DFT results

monoclinic nickel aluminum tin oxide (Ni7Al16SnO32) in Cm, no. 8, element: Ni
functional: PBEsol+U+V
average linear-response Hubbard U: 7.96 eV
metal–ligand Hubbard ⟨V⟩ (LR): 1.09 eV
PBEsol+U+V d-orbital weight at the VBM: 3 %